Calculated properties

When InGeF5 (Immm) is calculated with DFT-r2SCAN, the germanium 4p occupation number per atom is 0.7, the band center ε_4p − E_VBM of occupied Ge states is -4.37 eV, the fluorine 2p occupation number per atom is 5.6 and the band center ε_2p − E_VBM of occupied F states is -3.55 eV.